DFT results

compound, symmetry, functional, volume [Å³ per atom]
BaSi2S5, Fd-3m, r²SCAN, 25.4